[DFT-r2SCAN] NbRhIrZn [I4̄m2]: colour CIELAB (L*) = 78, colour CIELAB (a*) = 0.00, colour CIELAB (b*) = -1, colour CIELAB (C*) = 1
[r²SCAN+rVV10] Y₆AlTe₂ [P6̄2m]: states at the Fermi level = 0.73 per eV per atom
[DFT-r2SCAN] Na₅YW₄O₁₆ [I4₁/a]: electron mass (in the ab plane) = 4.4 m_e, electron mass (along c) = 8.7 m_e
[DFT-r2SCAN] Ag15In4Al [P4/mmm]: states at the Fermi level = 0.26 per eV per atom
[DFT-r2SCAN] Ag3Zn3Ga2 [C2/m] (remark: metallic, and in good metals electrons carry most of the heat): bulk over shear modulus = 4.11, longitudinal sound speed = 3.59 km/s, transverse sound speed = 1.54 km/s, mean sound speed = 1.74 km/s, Debye temperature = 205 K, minimum lattice thermal conductivity = 0.58 W/(m K)
[DFT-r2SCAN] TaCoIrCu [F-43m]: magnetic moment = 0.00 μB/atom
[DFT-r2SCAN] MgPtAl5 [P4/mmm]: interband ε2 (0.5 eV) = 43, interband ε2 (0.75 eV) = 67, interband ε2 (1 eV) = 57, interband ε2 (1.25 eV) = 59, interband ε2 (1.5 eV) = 42, interband ε2 (2 eV) = 30
[r²SCAN+SOC] BaSrSiSe₄ [P2₁/m]: valence spin splitting = 0.00 meV, valence spin splitting coefficient α = 0.00 eV Å, conduction spin splitting = 0.00 meV, conduction spin splitting coefficient α = 0.00 eV Å
[DFT-r2SCAN] Zr₂V₄Ga₃C₃ [C2/c]: volume = 13.0 Å³/atom
[DFT-r2SCAN] TiNiAuAl [F-43m]: mean Bader charge (Ti) = 1.47 e, mean Bader charge (Ni) = -0.94 e, mean Bader charge (Au) = -2.12 e, mean Bader charge (Al) = 1.58 e
[DFT-r2SCAN] Si₆₄F [P4̄3m]: nearest neighbours (Si–F) = 2.34 Å, nearest neighbours (Si–Si) = 2.35 Å
[r²SCAN+rVV10] Zr₄PTe₅ [C2/m]: states at the Fermi level per eV per atom of its element (Zr 4d) = 0.53, states at the Fermi level per eV per atom of its element (P 3p) = 0.028, states at the Fermi level per eV per atom of its element (Te 5s) = 0.004, states at the Fermi level per eV per atom of its element (Te 5p) = 0.17
[DFT-r2SCAN] LiRa2ReO6 [Fm-3m]: distance to the next valence band = 0.00 eV
[DFT-r2SCAN] HoPdAl [Pnma]: states at the Fermi level = 0.41 per eV per atom
[r²SCAN+rVV10] Sr₆ZnBi₂ [P6̄2m]: volume = 38.1 Å³/atom
[r²SCAN+rVV10] Al(OH)₂Br·2H₂O [C2/c]: electron mass (at 3° from [10−1]) = 0.42 m_e, electron mass (at 23° from the normal to the ab plane) = 0.45 m_e, electron mass (along b) = 0.47 m_e
[DFT-r2SCAN] Ba₂IrAgZn₆ [Fm3̄m]: formation energy = -0.23 eV/atom
[r²SCAN+rVV10] C₅H₈ClN₅O₆ [P1̄]: theoretical least direct gap = 2.89 eV
[DFT-r2SCAN] Pd₂PtZn₂ [Cmmm]: permittivity at 633 nm (ε1) = -6.4, permittivity at 633 nm (ε2) = 16
[DFT-r2SCAN] FeIr₃Al₄ [P4/mmm]: colour CIELAB (L*) = 73, colour CIELAB (a*) = -1, colour CIELAB (b*) = 5, colour CIELAB (C*) = 5
[DFT-HSE06] KSrCuBr4 [P21/m]: theoretical band gap = 3.96 eV
[r²SCAN+U] RbSrCrO₄ [P2₁/m]: electron mass (along b) = 3.1 m_e, electron mass (at 4° from a) = 4.2 m_e, electron mass (at 4° from the normal to the ab plane) = 12 m_e
[DFT-r2SCAN] MAX-phase V₂GeC: permittivity at 633 nm (ε1) = -0.25, permittivity at 633 nm (ε2) = 20
[DFT-r2SCAN] La₅Mg₂Ru₃ [I2₁3]: volume = 25.5 Å³/atom